Calculated properties

Sr$_{2}$LuAsO$_{6}$ (space group #12) by MS0 => electron band mass 0.40 m_e